Crystal; Symmetry; Theory; Remark; E_form [eV per atom]; measured
W2Ni3Co3; Amm2; PBE; doubtful: it includes the strain energy of another functional's geometry; -0.1; -
B6Ba; Pm-3m, no. 221; PET-OMat-S (machine-learned potential); -; -0.4; formation enthalpy -79.6 kcal/mol (298 K)
MoSe2SnTe2; P3m1, no. 156; PBE+D3(BJ); -; -0.2; -
AsGa2InP2; I-4m2, no. 119; PET-OMat-S (machine-learned potential); -; -0.3; -
Cl2La2MnN2; I4/mmm, no. 139; PBEsol; -; -1.7; -
Ni5Co3Al8; Pmmm; SevenNet-l3i5 (machine-learned potential); -; -0.7; -
RhCu; R-3m; PBEsol; -; 0.1; -
InO3Sc; R32, no. 155; MS2; doubtful: it includes the strain energy of another functional's geometry; -2.6; -